Calculated properties

When cubic antiperovskite AlLa$_{3}$N (211) is calculated with r2SCAN+rVV10, the surface energy per unit area is 1.18 J m-2.

We ran r2SCAN meta-GGA on Nb$_{4}$Ba$_{3}$O$_{12}$ (310) (Im$\bar{3}$m) and found that its surface energy per unit area is 1.19 J m-2.

When Cu$_{3}$SbTe$_{4}$ (110) (I$\bar{4}$2m) is calculated with r2SCAN meta-GGA, the surface energy per unit area is 0.30 J m-2.

When the (100) surface of Ti3Cd3O (Fd-3m) is calculated with DFT (PBEsol) (remark: perhaps lowered by a distortion), the surface energy per unit area is 1.05 J m-2.

We ran r2SCAN meta-GGA on Ga$_{5}$Co$_{4}$Fe (110) (P4/mmm) and found that its surface energy per unit area is 1.59 J m-2.

We ran r2SCAN meta-GGA on Bi$_{2}$SnCd (110) (I$\bar{4}$2d) and found that its surface energy per unit area is 0.34 J m-2.

When the (110) surface of MoP2O7 (C2) is calculated with r2SCAN+U (remark: may be polar), the surface energy per unit area is 1.21 J m-2.

When antiperovskite TlCa$_{3}$N (111) is calculated with r2SCAN meta-GGA, the surface energy per unit area is 0.93 J m-2.

We ran r2SCAN+rVV10 on PtY$_{2}$Se (010) (Cmcm) and found that its surface energy per unit area is 0.63 J m-2.

We ran r2SCAN+rVV10 on the (102) surface of BiCd2AlO6 (P21/c) and found that its surface energy per unit area is 1.30 J m-2.

When the (101) surface of GdNiSb2 (P4/nmm) is calculated with r2SCAN meta-GGA, the surface energy per unit area is 0.80 J m-2.

When the (110) surface of Mn2FeGaN (C2/m) is calculated with r2SCAN meta-GGA, the surface energy per unit area is 1.27 J m-2.

We ran r2SCAN meta-GGA on CoAg$_{18}$N$_{6}$Se$_{5}$O$_{18}$ (10$\bar{1}$) (P3) and found that its surface energy per unit area is 0.49 J m-2.

When the (10-1) surface of In2HfS3 (P21/m) is calculated with r2SCAN meta-GGA, the surface energy per unit area is 0.09 J m-2.

We ran r2SCAN meta-GGA on Sr$_{2}$BaSiO$_{5}$ (112) (I4/mcm) and found that its surface energy per unit area is 1.03 J m-2.

We ran r2SCAN meta-GGA on Pt$_{4}$Ba$_{3}$As$_{4}$ (013) (Immm) (remark: perhaps lowered by a distortion) and found that its surface energy per unit area is 0.58 J m-2.

Experimentally, Cd (phase not stated) has a mean surface energy of 0.67 J/m² (573 K). When hcp cadmium (10$\bar{1}$0) is calculated with r2SCAN+rVV10, the surface energy per unit area is 0.78 J m-2.

We ran DFT (PBEsol) on Zr$_{4}$GaN$_{3}$ (10$\bar{1}$2) (P6$_{3}$/mmc) and found that its surface energy per unit area is 2.14 J m-2.

We ran r2SCAN meta-GGA on the (100) surface of Sc6Zr2N (C2/c) and found that its surface energy per unit area is 1.37 J m-2.

We ran r2SCAN meta-GGA on the (103) surface of Zn8Ge3Si4CP16 (I-4) (remark: may be polar) and found that its surface energy per unit area is 1.01 J m-2.

When Al$_{6}$PtCa (103) (P4/mmm) is calculated with r2SCAN meta-GGA, the surface energy per unit area is 1.21 J m-2.

We ran DFT (PBEsol) on Sc$_{3}$P$_{2}$S (010) (Immm) and found that its surface energy per unit area is 0.82 J m-2.

We ran r2SCAN meta-GGA on Ga$_{6}$La$_{4}$O$_{15}$ (210) (Ima2) and found that its surface energy per unit area is 1.25 J m-2.

We ran RPBE on the (211) facet of W$_{2}$B (ditungsten boride) (I4/mcm) and found that its surface energy per unit area is 2.91 J m-2.

We ran r2SCAN meta-GGA on ordered TlSe$_{0.5}$S$_{0.5}$ (001) (Fmmm) (remark: may be polar) and found that its surface energy per unit area is 0.48 J m-2.

We ran r2SCAN meta-GGA on AgLa$_{2}$Se (101) (Cmcm) and found that its surface energy per unit area is 0.69 J m-2.

When NiYB$_{4}$ (111) (I4/mmm) (non-spin-polarized) is calculated with r2SCAN+rVV10, the surface energy per unit area is 2.21 J m-2.

When Sc$_{2}$LaO$_{4}$ (001) (Cmcm) is calculated with r2SCAN+rVV10, the surface energy per unit area is 1.52 J m-2.

We ran r2SCAN meta-GGA on InZr$_{2}$C MAX phase (10$\bar{1}$1) (P6$_{3}$/mmc) and found that its surface energy per unit area is 1.89 J m-2.

We ran r2SCAN+rVV10 on ordered Mg$_{0.2}$Cd$_{0.8}$S (100) (I$\bar{4}$m2) and found that its surface energy per unit area is 0.62 J m-2.

We ran r2SCAN+rVV10 on InSc$_{3}$S (203) (Pnma) and found that its surface energy per unit area is 1.40 J m-2.

When In$_{8}$IrP$_{7}$F$_{48}$ (110) (P$\bar{1}$) is calculated with r2SCAN meta-GGA, the surface energy per unit area is 0.07 J m-2.